DFT results

r²SCAN gives As6B4GaIn (space group Cm, No. 8) a volume per atom of 17.0 Å³/atom.